First-principles data

According to PBEsol, PuCl3 (P63/m) (+4.5% biaxial strain in the (0001) plane, other dimensions held) has a mean NN distance of 2.848 Å, a shortest Pu–X distance (X in the first shell) of 2.848 Å and a maximum first-shell Pu–neighbour separation r_max of 2.999 Å.
At the r²SCAN level, ScNb4Cu (P4/mmm, No. 123) (with the lattice vectors of ScZr4Cu) shows a mean NN distance of 2.963 Å and an average first-shell bond length around the Nb site of 3.138 Å.
At the r²SCAN level, L12 Fe3Pt (Pm-3m) (+2.4% biaxial strain in the (110) plane, other dimensions held) shows a mean NN distance of 2.648 Å, a shortest Pt–X distance (X in the first shell) of 2.648 Å and a maximum first-shell Pt–neighbour separation r_max of 2.711 Å.
At the r²SCAN level, Zr5In3 (Cmmm, No. 65) (with the lattice vectors of Ti5In3) shows a mean NN distance of 2.929 Å and a Zr-site bond length averaged over the 12 nearest neighbours of 2.972 Å.